DFT results

PBEsol ΔSCF on r2SCAN geometries run on monoclinic HfO2(001) between TaN(001) electrodes, Ta atom (bonded to 6 N at 2.13 to 2.37 Å; 4.3 Å into the electrode from the electrode's outer plane) in a stack (remark: atoms' shifts narrowly missed their lab check; one small model of the interface; the stack has a lower, rebuilt form) finished: E_B^F(Ta 4f, solid) − E_B^V(Ta 4f, TaF₅ gas) = -11.26 eV, Ta 4f core-level shift (CLS) with respect to the mean line inside the electrode = 0.24 eV, Ta 4f XPS shift (initial-state part, referenced to the average peak position inside the electrode) = 0.15 eV, final-state contribution to the Ta 4f core-level shift relative to the mean line inside the electrode = 0.09 eV